{"formula": "MoAsSe₂", "sg": "P3", "xc": "r²SCAN+rVV10", "formation energy from the elements [eV/atom]": -0.53}
{"formula": "Hg2PoF5", "sg": "P41212", "xc": "r²SCAN+rVV10", "formation energy from the elements [eV/atom]": -1.74}
{"formula": "Bi₃Y₂Te", "sg": "P4mm", "xc": "r2SCAN meta-GGA", "formation energy from the elements [eV/atom]": -0.85}
{"formula": "Zr4N3", "sg": "Pm-3m", "xc": "r2SCAN meta-GGA", "formation energy from the elements [eV/atom]": -1.63}
{"formula": "Mo₃Cr₃Ni₄Mg₂O₂₄", "sg": "Amm2", "xc": "r2SCAN meta-GGA", "formation energy from the elements [eV/atom]": -1.95}
{"formula": "Al₆Au₂Pt", "sg": "P3̄m1", "xc": "r2SCAN meta-GGA", "formation energy from the elements [eV/atom]": -0.65}
{"formula": "Ga₂Mo₃NbTi₂", "sg": "C2", "xc": "r2SCAN meta-GGA", "formation energy from the elements [eV/atom]": -0.27}
{"formula": "Lu5YN4", "sg": "R-3m", "xc": "GGA-PBEsol", "formation energy from the elements [eV/atom]": -1.51}
{"formula": "InSb₃O₆", "sg": "Pbca", "xc": "r²SCAN+rVV10", "formation energy from the elements [eV/atom]": -1.53}
{"formula": "YTlTe₂", "sg": "R3̄m", "xc": "r²SCAN+rVV10", "formation energy from the elements [eV/atom]": -1.24}
{"formula": "ErRbO₂", "sg": "R3̄m", "xc": "r²SCAN0", "formation energy from the elements [eV/atom]": -3.04}
{"formula": "InGaSe2", "sg": "R3m", "xc": "r²SCAN+rVV10", "formation energy from the elements [eV/atom]": -0.64}